Computed values

Compound	Case	Method	Remark	Result
Cu on Si's site near the interface of pseudomorphic Si0.75Ge0.25 on Si(001)	2.0 Å into the Si from interface 1, at a site bonded to 4 Si	HISS	one site in one model	trap energy ET − EV for the 0/-1 transition, with respect to the Si0.75Ge0.25 valence band 0.37 eV; trap energy ET − EV for the -1/-2 transition, with respect to the Si0.75Ge0.25 valence band 0.82 eV
interstitial oxygen near the interface of SiO2 with Si0.75Ge0.25(001) pseudomorphically strained to Si	depth 1.7 Å in Si0.75Ge0.25 (interface 1), 3-fold Si coordination for q = +2, 2-fold for q = 0	HSE06	one site in one model; one charge is only metastable; this method missed its lab check	trap energy ET − EV for the +2/0 transition, with respect to the Si0.75Ge0.25 valence band -0.59 eV; trap level (+2/0) below EC of Si0.75Ge0.25 1.50 eV; ε(+2/0) − E_VBM, a-SiO2 3.15 eV; separation between the amorphous SiO2 conduction-band edge and the +2/0 trap level, EC − Et 4.32 eV